First-principles data

PdGeSe$_4$ (P2/m, #10), +3% (100) biaxial strain | r2SCAN-L | density of states N(E) averaged over approximately E$_F$ ± 0.2 eV: 0.218 states/eV per atom